First-principles data

Calculations on U2ScNi9 (R3m) with DFT (r2SCAN) yield a volume of 13.5 Å^3/atom.
Calculations on rhombohedral Y3MnNi8 (R3m, No. 160) with DFT (r2SCAN) yield a volume of 14.5 Å^3/atom.